First-principles data

* SrGe2 (space group R-3m), Sn substituting for Ge (site 1 of 2), 1 in 16: r²SCAN lattice parameter a 4.146 Å, c lattice constant 31.99 Å, average nearest-neighbor distance at the 3-coordinate dopant site 2.727 Å, change in cell volume per atom 1.727 %